formula, space group, method, VB effective density of states at room temperature [cm⁻³], splitting between the top valence band and the next same-spin band [eV], separation of the valence-band edges of the two spin channels [eV]
Ag2HgCdF8, F222, r²SCAN, 2.7e+20, 0.00, 0.22
Na2Np3RbS8, Cm, r2SCAN+rVV10, 3.3e+20, 0.00, 0.59
SrPdCr2O8, P-3, r²SCAN, 3.3e+20, 0.00, 0.62
MgMnO6SiZn, Cmce, r2SCAN+U, 1.2e+21, 0.00, 0.09
FeNiO8Pa2, I-4, r2SCAN+U, 1.5e+19, 0.41, 0.24
BaO17V10, C2/c, r2SCAN+U, 8.9e+20, 0.00, 0.06
F6GeRb2V, Fm-3m, r2SCAN+U, 3.6e+21, 0.00, 2.44
F6FeLi, P42nm, r2SCAN+U, 1.5e+20, 0.00, 0.25
Li3Mn2Se6U, C2/m, r²SCAN, 3e+19, 0.10, 1.11
AcCl8Fe2, P-1, r2SCAN+U+rVV10, 5.1e+20, 0.22, 0.54
RbV(SO4)2, R-3, r2SCAN+U, 6.6e+20, 0.10, 1.53
Ag2CuZnCl6, P1, r²SCAN, 1.1e+20, 0.33, 0.05
CrCuGaO4, P4122, r2SCAN+U, 5.3e+20, 0.00, 0.57
O3VZn, P-1, r2SCAN+U, 7.1e+20, 0.06, 1.44
Cl6CrInV, P312, r2SCAN+U+rVV10, 6.7e+19, 0.16, 0.74
CaAmV2O8, I-4m2, r²SCAN, 2.5e+20, 0.00, 0.50